{"formula": "Mg2Pb3S3Se2", "sg": "Cm", "case": "neutral vacancy on the lead sublattice (V_{Pb}) (site 2 of 3), 30-atom cell, from the pure elements", "xc": "PBEsol", "remark": "doubtful", "ΔEf [eV]": 2.01}
{"formula": "InGaSSe", "sg": "R3m", "case": "neutral indium on the selenium site (In_{Se}) (next to 3 In), 32-atom cell, from the pure elements", "xc": "r2SCAN+D3(BJ)", "remark": "doubtful", "ΔEf [eV]": 2.96}
{"formula": "La2CuSi", "sg": "R3m", "case": "neutral interstitial silicon (Si_{i}), 32-atom cell, from the pure elements", "xc": "PBEsol", "ΔEf [eV]": -0.05}
{"formula": "Hf5Ru6Sn", "sg": "Immm", "case": "neutral Ru vacancy (14-fold site), 24-atom cell, from the pure elements", "xc": "PBEsol", "ΔEf [eV]": 1.94}
{"formula": "MgZnGa2Al2O8", "sg": "Imm2", "case": "neutral gallium on the aluminum site (Ga_{Al}), 28-atom cell, from the pure elements", "xc": "LAK", "remark": "doubtful: it includes the strain energy of another functional's geometry", "ΔEf [eV]": 2.99}
{"formula": "Y2Ir3CoGa4", "sg": "P-4m2", "case": "neutral vacancy on the gallium sublattice (V_{Ga}) (site 3 of 3), 30-atom cell, from the pure elements", "xc": "r2SCAN+SOC", "ΔEf [eV]": 1.95}
{"formula": "CuSbSnS4", "sg": "Imma", "case": "neutral S interstitial, 28-atom cell, from the pure elements", "xc": "rMS-RPBEl", "remark": "doubtful: it includes the strain energy of another functional's geometry", "ΔEf [eV]": 1.43}
{"formula": "CaYCu2Ge2", "sg": "P-3m1", "case": "neutral yttrium on the copper site (Y_{Cu}), 24-atom cell, from the pure elements", "xc": "PBEsol", "ΔEf [eV]": 0.57}
{"formula": "Tl2WCl4Br2", "sg": "C2/m", "case": "neutral chlorine on the bromine site (Cl_{Br}), 36-atom cell, from the pure elements", "xc": "r2SCAN", "ΔEf [eV]": -0.36}
{"formula": "Mg2Cd2Zn3S7", "sg": "P1", "case": "neutral Zn-on-Cd antisite (site 2 of 2), 28-atom cell, from the pure elements", "xc": "PBEsol", "ΔEf [eV]": -0.32}
{"formula": "Co3BSn", "sg": "Pm-3m", "case": "neutral vacancy on the tin sublattice (V_{Sn}), 35-atom cell, from the pure elements", "xc": "PBEsol", "remark": "doubtful: the cells may be in different spin or electronic states, so their differences needn't come from the stated change", "ΔEf [eV]": 3.46}
{"formula": "TaW2Mo3", "sg": "P4/mmm", "case": "neutral vacancy on the tungsten sublattice (V_{W}), 24-atom cell, from the pure elements", "xc": "r2SCAN+D3(BJ)-ATM", "remark": "doubtful", "ΔEf [eV]": 4.28}
{"formula": "Cu2ZnSiSe3Te", "sg": "Cm", "case": "neutral copper on the tellurium site (Cu_{Te}), 32-atom cell, from the pure elements", "xc": "r2SCAN+D3(BJ)-ATM", "ΔEf [eV]": 2.85}
{"formula": "Bi2Pd", "sg": "Fm-3m", "case": "neutral vacancy on the palladium sublattice (V_{Pd}), 24-atom cell, Pd-rich", "xc": "PET-MAD-S 1.6 (machine-learned potential)", "ΔEf [eV]": 0.95}
{"formula": "Ga7P3As2Sb2", "sg": "Cm", "case": "neutral Sb-on-P antisite (site 2 of 3), 42-atom cell, from the pure elements", "xc": "PBEsol", "remark": "doubtful: it relaxed to a cell whose proportions differ from the given one's by over 8%", "ΔEf [eV]": 0.53}
{"formula": "Ti4AlGeC2", "sg": "P-6m2", "case": "neutral vacancy on the germanium sublattice (V_{Ge}), 32-atom cell, from the pure elements", "xc": "r2SCAN", "ΔEf [eV]": 2.25}
{"formula": "Rh2Al3", "sg": "P-3m1", "case": "neutral vacancy on the aluminum sublattice (V_{Al}) (6-fold site), 30-atom cell, Al-rich", "xc": "r2SCAN+SOC", "remark": "doubtful: it includes the strain energy of another functional's geometry", "ΔEf [eV]": 3.03}
{"formula": "BeCdZn2S4", "sg": "R3m", "case": "neutral Cd-on-Zn antisite (site 2 of 2), 32-atom cell, from the pure elements", "xc": "r2SCAN", "ΔEf [eV]": 0.63}
{"formula": "Ca2IrSn8", "sg": "P4/mmm", "case": "neutral Sn vacancy (site 1 of 3), 33-atom cell, from the pure elements", "xc": "r2SCAN", "ΔEf [eV]": 0.56}
{"formula": "Mg5Pt3", "sg": "P-1", "case": "neutral vacancy on the magnesium sublattice (V_{Mg}) (site 3 of 3), 32-atom cell, Pt-rich", "xc": "PBEsol", "ΔEf [eV]": 1.12}
{"formula": "ZrTa2C3", "sg": "Immm", "case": "neutral vacancy on the zirconium sublattice (V_{Zr}), 30-atom cell, from the pure elements", "xc": "MACE-MPA-0 (machine-learned potential)", "ΔEf [eV]": 5.26}
{"formula": "Co2Pt3Ni4", "sg": "C2/m", "case": "neutral Co-on-Pt antisite (next to 4 Co, 6 Ni and 2 Pt), 36-atom cell, from the pure elements", "xc": "MACE-MPA-0 (machine-learned potential)", "ΔEf [eV]": 0.20}
{"formula": "Ta3Mo", "sg": "I4/mmm", "case": "neutral Ta vacancy (site 3 of 3), 32-atom cell, Mo-rich", "xc": "LDA", "remark": "doubtful: it includes the strain energy of another functional's geometry", "ΔEf [eV]": 3.12}
{"formula": "Rh5Sn", "sg": "Cmmm", "case": "neutral vacancy on the rhodium sublattice (V_{Rh}) (site 1 of 3), 36-atom cell, Rh-rich", "xc": "r2SCAN+D3(BJ)-ATM", "ΔEf [eV]": 1.15}